Task: estimate the r2SCAN+rVV10 result for a shorted capacitor of polar (Pca21) HfO2 (001) between IrAl(110) electrodes (8 cation planes thick, CsCl-type IrAl strained to fit the film, abrupt single-domain model, polarization counted from cubic fluorite, at the interface that the polarization points toward) (remark: not checked against measurements).
Answer: O(film)–Al(electrode) contacts per unit interface area 3.8 per nm², minimum distance between O in the film and Al in the electrode 1.82 Å, mean separation of film O and electrode Al atoms in contact across the interface 1.89 Å, O(film)–Ir(electrode) contacts per unit interface area 2.5 per nm², minimum distance between O in the film and Ir in the electrode 2.11 Å and mean separation of film O and electrode Ir atoms in contact across the interface 2.16 Å